zinc(II) oxide, Ir_Zn defect, charge +1, spin 1, about Cs symmetry, nucleus: Zn with 4 O at 1.96 to 1.97 Å, 3.43 Å from the atom with the most spin, mean of 2 alike; PBEsol on HSE06 geometries (remark: the isotropic part lacks core polarization); a_iso(⁶⁷Zn): 6.73 MHz; Zn-67 anisotropic HFCC A_dip (A∥ = A_iso + 2A_dip): 0.57 MHz